Computed values

Compound, System, Method, Formed Ge-Cl bond length in the final state (FS) [Å]
"Ge(100)-(2×1), with one H on each dimer atom", "reaction Ge-H* + ZrCl4 → Ge-Cl* + ZrHCl3 (ligand's swap with surface hydrogen), 1.28 nm² cell", r2SCAN+rVV10, 2.19